orthorhombic LaScO₃(100) grown on cubic PbTiO₃(110); r2SCAN+rVV10 with HSE06 band edges; valence-band offset (film minus the substrate) -0.788 eV; conduction-band offset (film minus the substrate) 2.34 eV
orthorhombic perovskite GdGaO₃(100) grown on cubic Si(110), coincidence cell 2; r2SCAN+rVV10 with HSE06 band edges (remark: 4f levels left out); valence-band offset (film minus the substrate) -3.55 eV; conduction-band offset (film minus the substrate) 1.16 eV